WMoO6 in P21
functional: SevenNet-l3i5 (machine-learned potential)
incompressibility: 53 GPa

1T-HfSe2 in P-3m1
functional: rVV10
incompressibility: 36 GPa

Y6MoO12 in R-3
functional: MACE-MPA-0 (machine-learned potential)
incompressibility: 136 GPa

WC-type TaC in P-6m2
functional: revPBE
incompressibility: 289 GPa
lab value: TaC (Fm-3m): bulk modulus 330 GPa (298 K, isothermal)